Computed values

PtNiAl3 (space group P3m1, no. 156); PET-OMat-S (machine-learned potential); Voigt–Reuss–Hill shear modulus: 76.20 GPa; Young's modulus (Voigt–Reuss–Hill average): 193.4 GPa; C11: 228.3 GPa; C12: 97.01 GPa; C13: 80.74 GPa; C33: 287.9 GPa
Mn2Fe5Ni7 (space group P4/mmm, no. 123); MACE-MPA-0 (machine-learned potential); Voigt–Reuss–Hill shear modulus: 81.40 GPa; Young's modulus (Voigt–Reuss–Hill average): 206.4 GPa; C11: 256.4 GPa; C12: 40.68 GPa; C13: 123.0 GPa; C33: 274.1 GPa